Computed values

We ran EAM (force field) on intermetallic Ag₂Cu₃ (space group I4/mmm, #139) (remark: without LO-TO splitting) and found that its highest optical phonon frequency at Γ is 223 1/cm.
We ran GGA-PBEsol on a film, in (101̄0) orientation, of Y₆GaAs₂ (yttrium gallium arsenide) (film thickness ~14 Å, plane indexed on the ordered lattice) and found that its electronic DOS in a window of about ±0.2 eV centered on the Fermi energy is 1.298 states/eV per atom.